DFT (r2SCAN) gives HfTaMnFe [P4mm] a mean spins by Hirshfeld partitioning (Fe) of 0.96 μB.

r²SCAN+rVV10 predicts that the 193Ir Mössbauer spectrum of La6Co2Ir [P-31m] has an Ir IS vs. Ir metal of 3.94 mm/s, an Ir quadrupole splitting of -0.71 mm/s, an EFG Vzz (Ir) of -4.63 ×10²¹ V/m² and a ηQ(Ir) of 0.00.

DFT (r2SCAN) predicts that the Mn5Si3/Si(111) contact has an areal energy density of the interface of 0.93 J m-2.

r²SCAN+rVV10 shifted to the HSE06 gap gives C16H14Cl3N3O [P-1] an Abbe's number of 5.5.

r²SCAN+SOC gives Ca2CrN2 [C2/m] a magnetic anisotropy energy density of 0.088 MJ/m³ and a magnetocrystalline anisotropy (MCA) of 0.043 meV per magnetic atom.

r²SCAN+rVV10 shifted to the HSE06 gap predicts that Na2TlOsBr8 [P2/m] has a direct optical absorption coefficient α at λ = 589 nm of 28 per μm.

DFT (r2SCAN) predicts that cubic Cr4FeCoS8 [F-43m, cubic] has an avg. Bader charge (Co) of 0.95 e, an avg. Bader charge (Fe) of 1.11 e, an avg. Bader charge (Cr) of 1.42 e and an avg. Bader charge (S) of -0.97 e.

r²SCAN+rVV10 shifted to the HSE06 gap gives monoclinic Np2CeK3Se6 [C2/m, monoclinic] a calculated absorption threshold measured from the band-gap energy of 0.50 eV, a direct absorption edge (α = 10 μm⁻¹) of 2.40 eV, a direct optical absorption coefficient α at λ = 589 nm of 0.56 per μm and an ideal PCE at 0.5 μm absorber thickness (direct transitions only) of 15.3 %.